DFT results

When CuAg2NiO4 (space group P2/m) is calculated with MS0, the density of states within about 0.2 eV of the Fermi level is 0.253 states/eV per atom, the spin polarisation near the Fermi level is 6.53 % and the largest spin moment on one atom is 0.947 μB.
When CsNaBi3 (space group Fmmm) is calculated with MVS, the density of states within about 0.2 eV of the Fermi level is 0.246 states/eV per atom.
We ran WC on RhSbS (space group Pmn21) and found that its density of states within about 0.2 eV of the Fermi level is 0.051 states/eV per atom.
We ran r2SCAN meta-GGA on FeMn3Y2Si4 (space group P-4m2) and found that its density of states within about 0.2 eV of the Fermi level is 0.524 states/eV per atom, its spin polarisation near the Fermi level is -30.17 % and its largest spin moment on one atom is 2.475 μB.
When TaTe2 (space group R3m) (under an applied pressure of 6 GPa) is calculated with rVV10, the density of states within about 0.2 eV of the Fermi level is 0.881 states/eV per atom and the mean Fermi velocity is 2.686 10⁵ m/s.
When TaHf2TiSi4 (space group Pmmm) (under uniaxial strain of -1.5% in the [100] direction) is calculated with GGA-PBEsol, the density of states within about 0.2 eV of the Fermi level is 0.509 states/eV per atom, the energy relative to the unstrained cell is 1.870 meV/atom and the uniaxial stress, positive in tension is -2.444 GPa.
When La4Al2O (space group I4/mmm) is calculated with r2SCAN+D4+SOC, the density of states within about 0.2 eV of the Fermi level is 0.693 states/eV per atom.
We ran HSE06 hybrid DFT on ZrTiNi2Ge4 (space group P4mm) and found that its density of states within about 0.2 eV of the Fermi level is 0.417 states/eV per atom.
When Mo3NbSc2 (space group R-3m) is calculated with GGA-PBEsol, the density of states within about 0.2 eV of the Fermi level is 1.259 states/eV per atom, the shear modulus (Hill average) is 46.33 GPa, the Young's modulus (Hill average) is 126.7 GPa, the elastic constant C11 is 230.0 GPa, the elastic constant C12 is 134.6 GPa and the elastic constant C13 is 117.9 GPa.
We ran AM05 on A15 Cr3Si (+1% equibiaxial strain in (001)) and found that its density of states within about 0.2 eV of the Fermi level is 0.693 states/eV per atom, its energy relative to the unstrained cell is 3.715 meV/atom and its mean in-plane stress, positive in tension is 5.536 GPa.
When CuRu2Co (space group P4/mmm) is calculated with r2SCAN-L, the density of states within about 0.2 eV of the Fermi level is 1.250 states/eV per atom, the mean Fermi velocity is 3.159 10⁵ m/s, the spin polarisation near the Fermi level is -9.15 % and the largest spin moment on one atom is 0.886 μB.
When AgCuZn4 (space group C2/m) (-4.5% biaxial strain in the (100) plane, other dimensions held) is calculated with r2SCAN+D3(BJ), the density of states within about 0.2 eV of the Fermi level is 0.185 states/eV per atom and the mean in-plane stress, positive in tension is -15.19 GPa.
When Co3V (space group Pm-3m) (+2% equibiaxial strain in (111)) is calculated with HSE06 hybrid DFT, the density of states within about 0.2 eV of the Fermi level is 0.324 states/eV per atom and the mean Fermi velocity is 4.840 10⁵ m/s.
We ran r2SCAN meta-GGA on ordered Ba0.5Sr0.5HgSb (space group P-3m1) and found that its density of states within about 0.2 eV of the Fermi level is 0.337 states/eV per atom.
We ran r2SCAN-L on Pd2Te3 (space group R-3m) (remark: doubtful) and found that its density of states within about 0.2 eV of the Fermi level is 0.403 states/eV per atom.
When MnBaAs (space group P4/nmm) (in the unit cell of BaMnP) is calculated with GGA-PBEsol, the density of states within about 0.2 eV of the Fermi level is 0.631 states/eV per atom, the spin polarisation near the Fermi level is -22.29 %, the largest spin moment on one atom is 1.894 μB, the magnetocrystalline anisotropy per volume (positive for an easy axis) is 0.865 MJ/m³ and the orbital moment of the most magnetic element is 0.024 μB.
We ran r2SCAN meta-GGA on Ni2Si (space group P63/mmc) (in the unit cell of Pd2Si) and found that its density of states within about 0.2 eV of the Fermi level is 0.714 states/eV per atom, its spin polarisation near the Fermi level is -10.71 % and its largest spin moment on one atom is 0.113 μB.
When TiNiSi3 (space group Cmmm) (on the lattice of ZrNiSi3) is calculated with BEEF-vdW, the density of states within about 0.2 eV of the Fermi level is 0.322 states/eV per atom.
We ran GGA-PBEsol on PtIrNi (space group Imma) (under an applied pressure of 4.5 GPa) and found that its density of states within about 0.2 eV of the Fermi level is 1.521 states/eV per atom.
We ran GFN1-xTB (tight binding) on Ge3Si2C (space group Cm) (-2% equibiaxial strain in (001)) and found that its density of states within about 0.2 eV of the Fermi level is 0.067 states/eV per atom, its energy relative to the unstrained cell is 8.768 meV/atom and its mean in-plane stress, positive in tension is -3.689 GPa.
We ran SCAN+rVV10 on CdSn2S3 (space group I4/mmm) and found that its density of states within about 0.2 eV of the Fermi level is 0.041 states/eV per atom.
We ran r2SCAN+rVV10 on Ga4Cu3PdY2 (space group P-4m2) and found that its density of states within about 0.2 eV of the Fermi level is 0.461 states/eV per atom.
When TiNiAgAl (space group F-43m) is calculated with DFT-LDA, the density of states within about 0.2 eV of the Fermi level is 0.516 states/eV per atom and the mean Fermi velocity is 2.167 10⁵ m/s.
When LaMg2Ba (space group Fm-3m) is calculated with HSE06 hybrid DFT, the density of states within about 0.2 eV of the Fermi level is 0.762 states/eV per atom and the mean Fermi velocity is 4.474 10⁵ m/s.
We ran r2SCAN-L on ordered Cd2PdGa0.5Al0.5 (space group P-6m2) (+2.4% (0001) biaxial strain, out-of-plane dimension fixed) and found that its density of states within about 0.2 eV of the Fermi level is 0.256 states/eV per atom and its mean in-plane stress, positive in tension is 4.910 GPa.
When AlIn2TiO6 (space group R3) (+2% equibiaxial strain in (0001)) is calculated with LAK, the density of states within about 0.2 eV of the Fermi level is 0.426 states/eV per atom, the spin polarisation near the Fermi level is 93.45 % and the largest spin moment on one atom is 0.779 μB.
We ran GGA-PBEsol on Ni5CrP (space group P4/mmm) and found that its density of states within about 0.2 eV of the Fermi level is 0.932 states/eV per atom, its spin polarisation near the Fermi level is 75.04 %, its largest spin moment on one atom is 2.347 μB and its orbital moment of the most magnetic element is 0.008 μB.
We ran GGA-PBEsol on Cu5PtCo (space group Cm) (+1% equibiaxial strain in (001)) and found that its density of states within about 0.2 eV of the Fermi level is 0.720 states/eV per atom, its spin polarisation near the Fermi level is -54.34 %, its largest spin moment on one atom is 1.605 μB, its energy relative to the unstrained cell is 2.135 meV/atom and its mean in-plane stress, positive in tension is 2.892 GPa.
We ran r2SCAN+rVV10 on In4RhLa2Ge2 (space group I4/mmm) and found that its density of states within about 0.2 eV of the Fermi level is 0.407 states/eV per atom.
We ran r2SCAN meta-GGA on Nb2Ti (space group Cmcm) (-1% equibiaxial strain in (100)) and found that its density of states within about 0.2 eV of the Fermi level is 1.370 states/eV per atom, its energy relative to the unstrained cell is 2.072 meV/atom and its mean in-plane stress, positive in tension is -1.916 GPa.
When gamma′-Co3Ti is calculated with r2SCAN meta-GGA (remark: doubtful), the density of states within about 0.2 eV of the Fermi level is 0.817 states/eV per atom, the mean Fermi velocity is 2.819 10⁵ m/s, the spin polarisation near the Fermi level is -92.64 % and the largest spin moment on one atom is 1.286 μB.
When In2Li4Ca3 (space group C2/m) is calculated with vdW-DF, the density of states within about 0.2 eV of the Fermi level is 0.516 states/eV per atom.